Calculated properties

Crystal; Symmetry; Functional; Remark; Result
Cs2HgTe2; I4/mmm; DFT-PBEsol; -; "absorption index k at 193 nm 1.427; n_avg (long-wavelength limit, mean over directions) 1.950"
CaHgF4; P4/mmm; DFT-HSE06; doubtful: two programs disagree under PBEsol; absorption index k at 193 nm 0.266
SrMg2As2; I4/mmm; PBEsol+D3(BJ); -; absorption index k at 193 nm 2.182
PbAg2Se2; I4/mmm; DFT-PBEsol; -; absorption index k at 193 nm 2.004